When the recoil ejection of Mo from the surface of initially bare Mo(100), then modified (added F: 2.5 per nm²) (kick along the outward normal to the Mo atom, which has 9 Mo-Mo and 1 Mo-F bonds to the surface and lies 1.70 Å below the highest atom, 0.79 nm² cell at 0 K, one trajectory after a recoil of 7.291 eV) is calculated with r2SCAN molecular dynamics, the magnetisation integrated within the Mo's atomic spheres at t = 172.43 fs is 4.51 Bohr magnetons and the magnetisation integrated within the Mo's atomic spheres at t = 224.73 fs is 4.54 Bohr magnetons.